{"formula": "monoclinic In3GaNAs3", "sg": "Cm, monoclinic", "xc": "PET-OMAD-S (machine-learned potential)", "formation energy [eV per atom]": -0.02}
{"formula": "monoclinic PbZn2CdSe2Te2", "sg": "Cm, monoclinic", "xc": "PET-OMat-S (machine-learned potential)", "formation energy [eV per atom]": -0.46}
{"formula": "trigonal NaLiBe2As2", "sg": "P-3m1, trigonal", "xc": "PET-OMat-S (machine-learned potential)", "formation energy [eV per atom]": -0.43}
{"formula": "InAl6P7", "sg": "Imm2", "xc": "r2SCAN+D3(BJ)-ATM", "formation energy [eV per atom]": -0.67}
{"formula": "hexagonal Ge2Si", "sg": "P-62m, hexagonal", "xc": "PET-OMat-S (machine-learned potential)", "formation energy [eV per atom]": 0.40}
{"formula": "trigonal ZrTi2Te6", "sg": "P-31m, trigonal", "xc": "BEEF-vdW", "formation energy [eV per atom]": -0.73}
{"formula": "trigonal InMnVH6", "sg": "P312, trigonal", "xc": "r²SCAN", "remark": "doubtful: the cell isn't fully relaxed", "formation energy [eV per atom]": 0.16}
{"formula": "hexagonal CsScO2", "sg": "P63/mmc, hexagonal", "xc": "HSE", "formation energy [eV per atom]": -2.64}